First-principles data

InAlP2:C (space group P-4m2) with C substituting 6.25% of P, [C_P] = 1.4×10²¹ cm⁻³, long-range-ordered alloy, regularly spaced neutral dopants, constrained to the pristine r2SCAN cell, no SO coupling; r²SCAN (remark: the same calculation in HSE06 missed its lab check); hole optical effective mass 0.720 m₀; unscreened Drude plasma energy 1.61 eV
SiGe (F-43m) with Be on 1.56% of the Ge sites (3.7×10²⁰ cm⁻³), ordered alloy, periodic array of neutral dopants, at the undoped r2SCAN lattice, no spin-orbit coupling; TASK on r2SCAN geometries (remark: the same calculation in HSE06 missed its lab check); hole optical effective mass 0.304 m₀; unscreened Drude plasma energy 1.82 eV
GaAlAs2:Zn (P-4m2, [Zn] = 3.4×10²⁰ cm⁻³, 3.12% of Ga sites), long-range-ordered alloy, regularly spaced neutral dopants, constrained to the pristine r2SCAN cell, no SO coupling; TASK on r2SCAN geometries (remark: the same calculation in HSE06 missed its lab check); hole optical effective mass 0.481 m₀; unscreened Drude plasma energy 0.990 eV
Si3Ge (P-4m2) with Ga on 1.56% of the Ge sites (1.9×10²⁰ cm⁻³), ordered alloy, periodic array of neutral dopants, at the undoped r2SCAN lattice, no spin-orbit coupling; TASK on r2SCAN geometries (remark: the same calculation in HSE06 missed its lab check); hole optical effective mass 0.290 m₀; unscreened Drude plasma energy 0.946 eV
GaAlAs2:Mg (P-4m2, [Mg] = 6.8×10²⁰ cm⁻³, 6.25% of Ga sites), long-range-ordered alloy, regularly spaced neutral dopants, constrained to the pristine r2SCAN cell, no SO coupling; TASK on r2SCAN geometries (remark: the same calculation in HSE06 missed its lab check); hole optical effective mass 0.506 m₀; unscreened Drude plasma energy 1.37 eV
2H-WSe2:V (P63/mmc, 12.5% W-site substitution, [V] = 2.0×10²¹ cm⁻³), bulk layered compound, periodic impurities in the neutral charge state, lattice vectors from r2SCAN+rVV10 before doping, SOC off; r2SCAN on r2SCAN+rVV10 geometries (remark: the same calculation in HSE06 missed its lab check; the mass is rough, as the band is strongly mixed; the sampled k-points may miss some valleys); hole optical effective mass 1.05 m₀; unscreened Drude plasma energy 1.63 eV
InAlP2 (P-4m2) with Mg on 12.5% of the Al sites (1.4×10²¹ cm⁻³), ordered alloy, periodic array of neutral dopants, at the undoped r2SCAN lattice, no spin-orbit coupling; HSE06 on r2SCAN geometries (remark: this method missed its lab check); hole optical effective mass 0.687 m₀; unscreened Drude plasma energy 1.65 eV
cubic BN (F-43m) with Be on 3.12% of the B sites (2.7×10²¹ cm⁻³), periodic array of neutral dopants, at the undoped r2SCAN lattice, no spin-orbit coupling; HSE06 on r2SCAN geometries (remark: this method missed its lab check); hole optical effective mass 0.722 m₀; unscreened Drude plasma energy 2.25 eV
Zn-doped SiGe (F-43m, 7.3×10²⁰ cm⁻³, 3.12% of Ge sites substituted), long-range-ordered alloy, regularly spaced neutral dopants, constrained to the pristine r2SCAN cell, no SO coupling; LAK on r2SCAN geometries (remark: the same calculation in HSE06 missed its lab check; the band is ill-defined at some k-points; the mass is rough, as the band is strongly mixed); hole optical effective mass 0.386 m₀; unscreened Drude plasma energy 2.29 eV
Zn-doped AlSb (F-43m, 5.4×10²⁰ cm⁻³, 3.12% of Al sites substituted), non-SOC calculation, ordered array of charge-neutral dopants, undoped r2SCAN+rVV10 cell parameters; TASK on r2SCAN geometries (remark: the same calculation in HSE06 missed its lab check); hole optical effective mass 0.411 m₀; unscreened Drude plasma energy 1.34 eV
2H-WS2 (P63/mmc) with N on 1% of the S sites (3.7×10²⁰ cm⁻³), bulk layered crystal, periodic array of neutral dopants, at the undoped r2SCAN+rVV10 lattice, no spin-orbit coupling; LAK on r2SCAN+rVV10 geometries (remark: the same calculation in HSE06 missed its lab check; the mass is rough, as the band is strongly mixed); hole optical effective mass 0.824 m₀; unscreened Drude plasma energy 0.785 eV
Cd-doped AlSb (F-43m, 5.4×10²⁰ cm⁻³, 3.12% of Al sites substituted), non-SOC calculation, ordered array of charge-neutral dopants, undoped r2SCAN+rVV10 cell parameters; HSE06 on r2SCAN geometries (remark: this method missed its lab check); hole optical effective mass 0.419 m₀; unscreened Drude plasma energy 1.33 eV